{"formula": "Cd₂InKSe₄", "sg": "I4̄2m", "xc": "sX-LDA", "cell volume per atom [Å^3/atom]": 30.0}
{"formula": "AgGa₂Pt₂", "sg": "P3̄m1", "xc": "r2SCAN meta-GGA", "cell volume per atom [Å^3/atom]": 17.2}
{"formula": "BaMgO₂", "sg": "P4/nmm", "case": "at 12 GPa", "xc": "HSE06 hybrid DFT", "cell volume per atom [Å^3/atom]": 13.6}
{"formula": "CdMg₂S₂Se₄Zn₃", "sg": "P1", "case": "-1.5% biaxial strain in the (100) plane", "xc": "r2SCAN meta-GGA", "cell volume per atom [Å^3/atom]": 23.2}